Simulation summary

r²SCAN+D3(BJ) gives Lu substituting for Y (LuY) in YTeBr (Pmmn, No. 59) (site fraction 1/8) an a-axis lattice constant of 4.203 Å, a length of lattice vector b of 6.066 Å, a cell parameter along the c axis of 8.126 Å, an average distance from the dopant site to its 6 nearest neighbors of 2.930 Å and a volume change per atom of -0.634 %.
hybrid DFT (HSE06) predicts that LiSrBi (Pnma, No. 62) has an a-axis lattice constant of 8.180 Å, a length of lattice vector b of 4.907 Å, a cell parameter along the c axis of 8.631 Å, a density ρ of 5.820 g/cm3, a mean NN distance of 3.058 Å and a shortest interatomic distance d_min of 2.904 Å.
DFT (r2SCAN) gives Bi substituting for In (BiIn) in pyrochlore-type In2Si2O7 (site fraction 1/8) an a-axis lattice constant of 9.485 Å, an average distance from the dopant site to its 2 nearest neighbors of 2.236 Å and a volume change per atom of 1.707 %.
DFT (r2SCAN) predicts that Pt substituting for Ag (PtAg) in Au6Ag2Zn3 (C2/m, No. 12) (site fraction 1/6) (remark: doubtful: the k-mesh, or the interpolation on it, may be too coarse) has an a-axis lattice constant of 9.551 Å, a length of lattice vector b of 3.658 Å and a cell parameter along the c axis of 10.81 Å.